Calculated properties

- triclinic AsCdPSn in P1, neutral vacancy on the P sublattice, 32-atom cell: r²SCAN (remark: doubtful: the moment doesn't fit the electron count, so bands are partly filled on this k-mesh) total magnetic moment per cell 0.833 μB, maximum spin magnetic moment on a single atom 0.091 μB
- scheelite scandium orthovanadate, Hf dopant on a vanadium site, 1 in 10: r2SCAN+rVV10 total magnetic moment per cell 1 μB, maximum spin magnetic moment on a single atom 0.111 μB
- MnCr2SnO6 in R3, In substituting for Mn, 1 in 4: GGA-PBEsol (remark: doubtful: the moment doesn't fit the electron count, so bands are partly filled on this k-mesh) total magnetic moment per cell 9.854 μB, maximum spin magnetic moment on a single atom 4.073 μB
- corundum-type vanadium trioxide, Mn dopant on a vanadium site, 1 in 16: HSE06 total magnetic moment per cell 34 μB, maximum spin magnetic moment on a single atom 4.123 μB